In3AlP3As (P3m1)
functional: MS2
calculated smallest direct gap: 0.978 eV

SiCl2F3At (Cmce, #64), external pressure of 0.5 GPa
functional: HSE06+D3
remark: doubtful: the cell isn't fully relaxed
calculated smallest direct gap: 3.514 eV
hole mass (harmonic mean over directions): 1.237 m_e

Ge3Sn5 (Fmm2)
functional: HSE06
calculated band gap: 0.00 eV

Mn2Au3 (I4/mmm, #139), +2% (001) biaxial strain
functional: MACE-MPA-0 (machine-learned potential)
energy relative to the unstrained cell: 3.592 meV/atom
mean in-plane stress, positive in tension: 1.786 GPa